With r²SCAN, we obtain for kermesite (antimony oxysulfide) a directional harmonic mean hole mass ⟨1/m$_h$*⟩⁻¹ of 1.035 m_e.

Calculations on tetragonal VAuAg$_2$Se$_4$ (space group P$\bar{4}$2m) with PBEsol yield a directional harmonic mean hole mass ⟨1/m$_h$*⟩⁻¹ of 0.490 m_e and a frequency of the highest optical mode at Γ in the computed cell of 299.3 cm⁻¹.

With r²SCAN, we obtain for monoclinic WCrMg$_6$N$_8$ (space group Cm) a directional harmonic mean hole mass ⟨1/m$_h$*⟩⁻¹ of 1.155 m_e and a mixing energy relative to Mg$_3$CrN$_4$ and Mg$_3$WN$_4$ in the C2/m structure of 9.964 meV per atom.

Calculations on K3F2Br (space group Immm) with rev-vdW-DF2 (remark: doubtful) yield a directional harmonic mean hole mass ⟨1/m$_h$*⟩⁻¹ of 1.536 m_e.

Calculations on orthorhombic SrKBr$_3$ (space group Cmcm) with PBEsol yield a directional harmonic mean hole mass ⟨1/m$_h$*⟩⁻¹ of 1.231 m_e, a G$_H$ of 5.94 GPa, a VRH Young's modulus of 16.00 GPa, a Poisson's ratio from the Hill-averaged bulk and shear moduli of 0.347 and a longitudinal sound speed in the polycrystalline material of 2.679 km/s.

With r²SCAN, we obtain for orthorhombic BiCdSr$_2$Sb (space group Cmc2$_1$) a directional harmonic mean hole mass ⟨1/m$_h$*⟩⁻¹ of 0.188 m_e and a mixing energy relative to Sr$_2$CdSb$_2$ and Sr$_2$CdBi$_2$ in the Cmc21 structure of 0.589 meV per atom.

Calculations on Tl2GeF6 (space group Fm-3m) with r2SCAN-L yield a directional harmonic mean hole mass ⟨1/m$_h$*⟩⁻¹ of 1.332 m_e.

With r²SCAN, we obtain for triclinic ordered AgIn$_{0.5}$Ga$_{0.5}$Se$_{0.5}$Te$_{1.5}$ (space group P1) a directional harmonic mean hole mass ⟨1/m$_h$*⟩⁻¹ of 0.177 m_e, a G$_H$ of 15.84 GPa, a VRH Young's modulus of 42.62 GPa, a mixing energy relative to Ag$_2$Ga$_2$SeTe$_3$ and Ag$_2$In$_2$SeTe$_3$ in the C2 structure of 1.306 meV per atom, a Poisson's ratio from the Hill-averaged bulk and shear moduli of 0.346 and a longitudinal sound speed in the polycrystalline material of 3.400 km/s.